Simulation summary

r2SCAN ΔSCF on r2SCAN+rVV10 geometries run on clean (001)-oriented monoclinic HfO2 surface, C atom (bonded to 2 H, C and Zn, and to Hf of the surface) of intact adsorbed ZnEt2, at a coverage of 0.95/nm² (remark: not checked against measurements; the surface is metastable, as it has a lower form) finished: ΔE_B(C 1s) vs. C bonded to 2 H, C and Zn in the free ZnEt2 molecule = -0.11 eV, initial-state C 1s shift relative to C bonded to 2 H, C and Zn in diethylzinc vapour = 1.30 eV, final-state (screening) part of the C 1s shift (relative to C bonded to 2 H, C and Zn in gaseous ZnEt2) = -1.41 eV
PBEsol ΔSCF on r2SCAN+rVV10 geometries run on α-cristobalite SiO2(101) with 2.4 OSiMe3 and 2.4 OH per nm², C atom (in a molecule with no bond to the surface; bonded to 3 H and C; one of 2 alike) of intact adsorbed iPrOH, coverage 0.61 per nm² (remark: not checked against measurements; one of several forms of this termination) finished: C 1s CLS referenced to C bonded to 3 H and C in the free iPrOH molecule, mean of 2 such atoms = -1.00 eV
r2SCAN ΔSCF on r2SCAN+rVV10 geometries run on adsorbate-free Cu (111) facet, C atom (in a molecule with no bond to the surface; bonded to 2 H, C and Si) of intact adsorbed Si(nPr)Cl3, at a coverage of 1.14/nm² (remark: not checked against measurements; at best metastable, as a reacted form is lower) finished: core-level C 1s binding-energy shift (relative to C bonded to 2 H, C and Si in gaseous Si(nPr)Cl3, after adding the adsorbate-free surface's work function) = -1.18 eV, initial-state part of the C 1s shift (relative to C bonded to 2 H, C and Si in gaseous Si(nPr)Cl3, after adding the adsorbate-free surface's work function) = 0.57 eV, final-state (screening) part of the C 1s shift (relative to C bonded to 2 H, C and Si in gaseous Si(nPr)Cl3, after adding the adsorbate-free surface's work function) = -1.75 eV
r2SCAN ΔSCF on r2SCAN+rVV10 geometries run on hydroxylated α-Al2O3(0001) surface with 15.3 bridging OH groups per nm², C atom (in C13H17HfO; bonded to H, 2 C and Hf; C-C 1.41 to 1.42 Å, C-Hf 2.55 Å; one of 4 alike) of the adsorbed product of the step O-H* + Hf(MeCp)2Me(OMe) → O-Hf(MeCp)2(OMe)* + CH4, at a coverage of 0.73/nm² (remark: not checked against measurements; the product may have lower forms) finished: core-level C 1s binding-energy shift (relative to C bonded to H, 2 C and Hf in gaseous Hf(MeCp)2Me(OMe), a mean over 4 such atoms) = -1.61 eV, initial-state part of the C 1s shift (relative to C bonded to H, 2 C and Hf in gaseous Hf(MeCp)2Me(OMe), a mean over 4 such atoms) = -0.86 eV, final-state (screening) part of the C 1s shift (relative to C bonded to H, 2 C and Hf in gaseous Hf(MeCp)2Me(OMe), a mean over 4 such atoms) = -0.75 eV
r2SCAN ΔSCF on r2SCAN+rVV10 geometries run on Ru(0001) surface with a 1/4 ML p(2×2) oxygen adlayer in hcp hollow sites, C atom (bonded to 3 H and C) of intact adsorbed BuPO3H2, at a coverage of 0.57/nm² (remark: not checked against measurements) finished: core-level C 1s binding-energy shift (relative to C bonded to 3 H and C in gaseous BuPO3H2, after adding the adsorbate-free surface's work function) = -1.27 eV, initial-state part of the C 1s shift (relative to C bonded to 3 H and C in gaseous BuPO3H2, after adding the adsorbate-free surface's work function) = 0.45 eV, final-state (screening) part of the C 1s shift (relative to C bonded to 3 H and C in gaseous BuPO3H2, after adding the adsorbate-free surface's work function) = -1.72 eV
HSE06 ΔSCF on r2SCAN+rVV10 geometries run on Si(100)-(2×1) with the dangling bond of every dimer atom saturated by one F, C atom (in C8H24N4Ta; bonded to 3 H and N; one of 8 alike) of reacted Ta(NMe2)5 (split into C8H24FN4Ta (with F from the slab, with no bond to the surface) and C2H6N (on Si)), at a coverage of 0.85/nm² (remark: not checked against measurements; other products may be lower) finished: C 1s XPS binding-energy shift relative to C bonded to 3 H and N in gas-phase pentakis(dimethylamino)tantalum = 0.38 eV
r2SCAN ΔSCF on r2SCAN+rVV10 geometries run on bare Mo(110), C atom (bonded to 3 H and N; C-N 1.47 Å; one of 7 alike) of intact adsorbed Mo(NMe2)4, coverage 0.89 per nm² (remark: not checked against measurements; partly dissociated, with a bond stretched by over 18%) finished: core-level C 1s binding-energy shift (relative to C bonded to 3 H and N in gaseous Mo(NMe2)4, after adding the adsorbate-free surface's work function) = -0.57 eV, initial-state part of the C 1s shift (relative to C bonded to 3 H and N in gaseous Mo(NMe2)4, after adding the adsorbate-free surface's work function) = 1.80 eV, final-state (screening) part of the C 1s shift (relative to C bonded to 3 H and N in gaseous Mo(NMe2)4, after adding the adsorbate-free surface's work function) = -2.37 eV
PBEsol ΔSCF on r2SCAN+rVV10 geometries run on (0001) surface of β-Si3N4 with NH2 and NH coverages of 6.0 and 6.0 nm⁻², C atom (in C5H4F3O2, which has no bond to the surface; bonded to 3 F and C) of reacted trifluoroacetylacetone (enol) (split into C5H4F3O2 (with no bond to the surface) and H (on N)), at a coverage of 0.67/nm² (remark: not checked against measurements; other products may be lower; less sure, as electrons probably drifted into a level that the hole pulls down) finished: core-level C 1s binding-energy shift (relative to C bonded to 3 F and C in gaseous Htfac) = -2.18 eV
r2SCAN ΔSCF on r2SCAN+rVV10 geometries run on hydroxylated monoclinic ZrO2(-111) surface (4.5 bridging OH/nm²), C atom (bonded to 3 H and N; one of 6 alike) of intact adsorbed HfCp(NMe2)3, at a coverage of 0.75/nm² (remark: not checked against measurements; partly dissociated, with a bond stretched by over 18%; at best metastable, as a reacted form is lower; a bond of the surface opens) finished: C 1s core-level shift relative to C bonded to 3 H and one N in gas-phase CpHf(NMe2)3 = -1.12 eV, initial-state contribution to the C 1s core-level shift relative to C bonded to 3 H and N in gas-phase HfCp(NMe2)3 = 0.13 eV, final-state term of ΔE_B(C 1s) relative to C bonded to 3 H and N in gaseous Hf(C5H5)(NMe2)3 = -1.25 eV
HSE06 ΔSCF run on SiO2/4H-SiC(11-20) stack, C atom (bonded to 1 H at 1.09 Å and 3 Si at 1.86 Å; bonded to the added H; 2.2 Å into the 4H-SiC from the interface) at a Si vacancy with added 2 H (charge -2; 2.2 Å into the 4H-SiC from the interface) in a stack (remark: atoms' shifts narrowly missed their lab check; one small model of the interface) finished: C 1s binding energy shift with respect to the average in the interior of defect-free 4H-SiC = -1.17 eV